Ca2Rh3Ga5 [Ibam], (101) surface, slab: large
functional: DFT-r2SCAN
r2SCAN-calculated hydrogen adsorption energy ΔE_H: -0.36 eV
r2SCAN-calculated sulfur adsorption energy ΔE_S: -1.557 eV
E_ads(H) − E_ads(S) (r2SCAN): 1.20 eV

LaGe [Cmcm], (021) surface
functional: DFT-r2SCAN
r2SCAN-calculated hydrogen adsorption energy ΔE_H: -0.47 eV
DFT-r2SCAN NH2 adsorption energy: -1.27 eV
difference in adsorption energy (H minus NH2) at the r2SCAN level: 0.79 eV

SrCu4Si [Cmmm]
functional: DFT-r2SCAN
remark: −0.77 eV and −0.65 eV on other faces
r2SCAN-calculated hydrogen adsorption energy ΔE_H: -0.23 eV

Zr2Cu2In [P4_2/mnm], (101) face
functional: DFT-r2SCAN
r2SCAN-calculated hydrogen adsorption energy ΔE_H: -0.931 eV

ScZr4Se8 [R-3m], (0001) face
functional: DFT-r2SCAN
r2SCAN-calculated hydrogen adsorption energy ΔE_H: -0.17 eV
r2SCAN-calculated nitrogen adsorption energy ΔE_N: 0.17 eV
E_ads(H) − E_ads(N) (r2SCAN): -0.339 eV

TiMoN2 [Pmmn], (001) face
functional: DFT-r2SCAN
r2SCAN-calculated hydrogen adsorption energy ΔE_H: -0.64 eV
r2SCAN-calculated nitrogen adsorption energy ΔE_N: -0.92 eV
E_ads(H) − E_ads(N) (r2SCAN): 0.275 eV

Y6Se3S2 [R-3m], (01-111) face
functional: DFT-r2SCAN
r2SCAN-calculated hydrogen adsorption energy ΔE_H: -1.28 eV
r2SCAN-calculated chlorine adsorption energy ΔE_Cl: -3.42 eV
E_ads(H) − E_ads(Cl) (r2SCAN): 2.14 eV

Fe4Ni3 [P-1], (221) face
functional: DFT-r2SCAN
r2SCAN-calculated hydrogen adsorption energy ΔE_H: -0.761 eV